{"compound": "Na3ClBr2", "space_group": "P-3m1", "system": "at 0.5 GPa", "method": "PBEsol", "min. optical phonon freq. at Γ (imag. as negative) [cm⁻¹]": 64.37, "average ε∞": 2.846, "mean long-wavelength refractive index": 1.687, "optical anisotropy Δn (ne − no)": -0.006}
{"compound": "Cu6Ag2PtIr", "space_group": "Pm", "method": "LDA", "remark": "doubtful", "formation energy referenced to the R3m phases of PtAgCu3 and IrAgCu3 [meV per atom]": 3.422}
{"compound": "In4PtNiCa2", "space_group": "Amm2", "method": "PBEsol", "elastic Debye temperature θD [K]": 248.9}
{"compound": "Mg6S3OSe2", "space_group": "P1", "method": "SevenNet-l3i5 (machine-learned potential)", "speed of sound (shear waves, polycrystal) [km s⁻¹]": 2.759, "elastic Debye temperature θD [K]": 329.7}
{"compound": "Ta3Cr", "space_group": "P4/mmm", "method": "r²SCAN", "electronic DOS in a window of about ±0.2 eV centered on the Fermi energy [states/eV per atom]": 1.202, "mean Fermi velocity ⟨vF⟩ [10⁵ m/s]": 4.296}
{"compound": "BSeF", "space_group": "R3m", "method": "RPA@r2SCAN", "heat of formation [eV atom⁻¹]": -1.38}
{"compound": "Ta3W2Cu", "space_group": "P4/mmm", "method": "r2SCAN+rVV10", "V/N [Å^3/atom]": 16.1}
{"compound": "ZrNi3Si2", "space_group": "P6/mmm", "method": "PET-OMat-S (machine-learned potential)", "heat of formation [eV atom⁻¹]": -0.67}